{"compound": "N at the Σ19 (116) symmetric tilt grain boundary about [1-10] in bcc Mo", "system": "0.61 nm² per solute atom", "method": "RPBE", "remark": "the same calculation in r2SCAN missed its lab check", "solute trapping energy at the most stable trap site relative to an interstitial site in bulk Mo, negative if trapped [eV]": -1.89}